First-principles data

1. hafnium zirconium nitride HfZr$_2$N$_3$ (space group Immm, no. 71), (0 0 1) facet, 4.8 Å thick: PBEsol surface energy 2.90 J/m2